SiC (silicon carbide), two-dimensional (2D) nanosheet by PBE → unit-cell parameter a 3.103 Å, mean NN distance 1.791 Å, thickness t measured between outermost atomic centres 0.000 Å, mean interatomic distance between silicon and its 3 nearest neighbouring atoms 1.791 Å
C (carbon) (space group Fd-3m, cubic), (111) face, 10.3 Å film, hydrogen-capped by LDA → surface energy γ relative to the bulk crystal and gas-phase H2 -1.064 J/m²
zinc-blende ZnS (110) surface, 9.5 Å film by PBEsol → γ_surf 0.53 J/m²
CsRbKScH6 (space group F-43m, cubic) by AM05 (remark: doubtful: it includes the strain energy of another functional's geometry) → mixing energy relative to Rb2KScH6 and Cs2KScH6 in the Fm-3m structure 0.786 meV atom⁻¹